According to HSE06 ΔSCF on r²SCAN+rVV10 geometries, a surface Si atom (bonded to 3 Si, and to O of the adsorbate; 0.4 Å below the adsorbate-free surface's top heavy atom) beside intact adsorbed acetylacetone (enol) on bare Si(100), with buckled dimers (p(2×2)) (coverage 0.85 per nm²) (remark: at best metastable, as a reacted form is lower) has a core-level Si 2p3/2 binding energy (from the vacuum level of the adsorbate-free surface, calibrated to one measured line) of 104.98 eV and a core-level Si 2p3/2 binding-energy shift (relative to the substrate's own line) of 0.69 eV.

At the r²SCAN+rVV10 level, tetragonal (P42/nmc) HfO2 with La on 12.5% of the cation sites and F on 6.25% of the anion sites (stress-free, one quasi-random Hf28La4O60F4 cell) (remark: this method missed its lab check; the tetragonal cell is distorted, and is tetragonal only on average) shows an energy relative to the polar Pca21 phase of 15.6 meV per formula unit.

At the PBE0-D3(BJ) level, the gas-phase reaction SiH3(NHMe) → SiH2 + MeNH2 shows a magnitude of the transition state's imaginary frequency of 1555 cm-1, a Si-H distance in the transition state (breaking bond) of 1.621 Å, a Si-N distance in the transition state (breaking bond) of 1.867 Å and a N-H distance in the transition state (forming bond) of 1.378 Å.

At the r²SCAN on r²SCAN+rVV10 geometries level, 2H-WS2 (P63/mmc) with Ta on 2% of the W sites (3.7×10²⁰ cm⁻³) (bulk layered crystal, periodic array of neutral dopants, at the undoped r2SCAN+rVV10 lattice) (remark: the same calculation in HSE06 missed its lab check) shows a change from spin-orbit coupling in the optical effective mass (undoped host with as many holes in rigid bands) of 0.0 %.

According to PBEsol on r²SCAN+rVV10 geometries, Mg-substituted CaTiO3 perovskite (1 Mg replacing Ti, 1 O vacancy, 8-f.u. cell) (stress-free P1 cell, most stable ordering found, pseudocubic frame with a ≤ b ≤ c) (remark: not checked against measurements) has a mean Born effective charge of Ca along a of 2.37 e, a mean Born effective charge of Ca along b of 2.54 e, a mean Born effective charge of Ca along c of 2.39 e, a mean Born effective charge of Ti along a of 6.40 e, a mean Born effective charge of Ti along b of 6.15 e and a mean Born effective charge of Ti along c of 6.34 e.

According to r²SCAN, an O atom (bonded to 3 In; 3.35 Å from the defect) at interstitial H (charge -1; as H on metal; nearest metals Zn at 1.6 Å, In at 2.0 Å, Zn at 3.2 Å, Zn at 3.3 Å and In at 3.7 Å) in low-density amorphous InGaZnO4 (5.53 g/cm³) (remark: such values missed their lab check; a learned potential made the glass; usually not the lowest form at this charge) has a quadrupole coupling C_Q of ¹⁷O of 3.42 MHz and a field-gradient asymmetry η of 0.33.

At the optB88-vdW//rev-vdW-DF2 level, SiH3OH* dissociation to SiH2OH* + H* at the (0001) surface of ruthenium (remark: the same calculation in rev-vdW-DF2 missed its lab check; it probably has a faster way to split; no saddle was found on the path; a reactant or product has no intact minimum) shows an energy of the proposed path's top relative to the gas-phase reactant of -2.51 eV.

At the optB88-vdW//rev-vdW-DF2 level, SiC* on Al/Sc-terminated Al3Sc(111) (remark: the same calculation in rev-vdW-DF2 missed its lab check) shows a formation energy (against CH4(g), SiH4(g) and H2(g)) of 1.82 eV.

According to HSE06-D3(BJ)//r²SCAN+rVV10, the reaction MoCl5 → MoCl4* + Cl* at a full inhibitor layer of acetylacetone (enol) (bound by Hacac + OH* → C5H7O2* + H2O; 3.1 per nm²), less one molecule per cell, on amorphous Ta2O5 with 4.7 OH per nm² (1.27 nm² cell) (remark: not checked against measurements; a product has no bond to the surface, and might desorb; one patch of a glass that a learned potential made; other bonds change too; the reference layer relaxed to a lower form; the slab has a lower form) has a reaction energy (from the separated reactants to the adsorbed products) of -2.39 eV.

According to HSE, a substitutional Cu impurity at the Ti site in anatase titanium dioxide (I4_1/amd, No. 141) (charge +1, spin 2, about Cs symmetry, nucleus: Cu with 6 O at 1.94 to 2.04 Å, part of the defect and with the most spin) (remark: transition-metal guests' couplings missed their lab check; a lower, rearranged state exists; the orbital term is left out, and may be large) has an axial ⁶³Cu hyperfine coupling b (A∥ = a + 2b) of 4.48 MHz.

According to r²SCAN, monoclinic (P21/c) Hf0.5Zr0.5O2 with S on 3.12% of the anion sites (σ = 0, single SQS configuration, Hf16Zr16O62S2) (remark: not checked against measurements) has a mean optical permittivity of 4.95.

At the r²SCAN level, H_i in a-Ga-Zn-O (Ga:Zn = 2:1) (remark: a learned potential made the glass; not checked against measurements) shows a standard deviation over sites of the lowest single-hop barrier (charge +1, the proton moves to another O) of 0.35 eV and a standard deviation over sites of the lowest single-hop barrier (charge -1, from H on metal to a hydroxyl) of 0.42 eV.